Computed values

monoclinic Pd2Ag3Au4 (C2/m) was studied in r2SCAN meta-GGA, where its density of states at the Fermi level with spin-orbit coupling equals 0.29 per eV per atom.
monoclinic Mn3Te2Se2 (C2/m) was studied in r2SCAN meta-GGA, where its density of states at the Fermi level with spin-orbit coupling equals 0.40 per eV per atom.
Within r2SCAN meta-GGA, tetragonal SrIrIn6 (P4/mmm) is found to have a density of states at the Fermi level with spin-orbit coupling of 0.34 per eV per atom.
tetragonal HfCo4Al8 (I4/mmm) was studied in r2SCAN meta-GGA, where its density of states at the Fermi level with spin-orbit coupling equals 0.50 per eV per atom and its atomisation energy per atom including spin-orbit effects equals 4.54 eV/atom.
Within r²SCAN+rVV10, monoclinic Sr3RhBi3 (C2/m) is found to have a density of states at the Fermi level with spin-orbit coupling of 0.54 per eV per atom.
Within r2SCAN meta-GGA, orthorhombic AuAs2 (Pnnm) is found to have a density of states at the Fermi level with spin-orbit coupling of 0.43 per eV per atom.
Within r2SCAN meta-GGA, Cu2Au6Zn (P42/mnm) is found to have a density of states at the Fermi level with spin-orbit coupling of 0.33 per eV per atom.
Within r²SCAN+rVV10, Cu3ScTe4 (P-43m) is found to have a density of states at the Fermi level with spin-orbit coupling of 0.74 per eV per atom.
tetragonal IrPt2Zn5 (I4/mmm) was studied in r2SCAN meta-GGA, where its density of states at the Fermi level with spin-orbit coupling equals 0.31 per eV per atom and its atomisation energy per atom including spin-orbit effects equals 3.35 eV/atom.
ScHf4P5 (R-3m) was studied in r2SCAN meta-GGA, where its density of states at the Fermi level with spin-orbit coupling equals 0.35 per eV per atom and its atomisation energy per atom including spin-orbit effects equals 5.95 eV/atom.
tetragonal YAu4In (P4/mmm) was studied in r2SCAN meta-GGA, where its density of states at the Fermi level with spin-orbit coupling equals 0.36 per eV per atom.
rhombohedral MgTlP (R-3m) was studied in r²SCAN+rVV10, where its density of states at the Fermi level with spin-orbit coupling equals 0.07 per eV per atom.